DFT results

Compound & Space group & Functional & Remark & Alloy formation enthalpy from the Cm parent compounds GaAlSb₂ and GaAlAs₂ [meV per atom] \\
\hline
Ga₂Al₂SbAs₃ & Cm, monoclinic & DFT-LDA & doubtful: it includes the strain energy of another functional's geometry & 11.48 \\